Q: What does r2SCAN+rVV10 give for the band of the umbrella of CH3 bonded to Al (4 modes per cell) at the reacting site after the step O-SiMe3* + Al2Me6 → O-Al2Me5* + SiMe4 (earlier: SiMe3(NMe2) binds at O-H and loses NMe2 as HNMe2) on α-cristobalite SiO2(101) with 4.9 single silanols per nm² (1.6 nm² cell) (remark: such values missed their lab check in r2SCAN+rVV10; the product may have lower forms)?
A: The intensity-weighted band center in the harmonic approximation is 1199 1/cm and the harmonic frequency with H replaced by D is 946 1/cm.